Simulation summary

Calculations on a neutral oxygen vacancy defect (next to 2 Fe) in Ba₂FeO₆Ta (space group P4/mmm, #123) (30-atom supercell, elemental reference states) with r²SCAN (remark: not the ground state) yield a formation energy of 4.0 eV. Calculations on Co₃Fe₂Pt₅ (space group P4/mmm, #123) with EAM (force field) yield a minimum optical phonon frequency ω_min at the Γ point (imaginary modes negative) of 41.92 cm^-1.